[PBE force theorem, Monte Carlo] Ba2 Br2 Cr1 S2 [I4/mmm], transition: Néel: Néel temperature by the force theorem = 166 K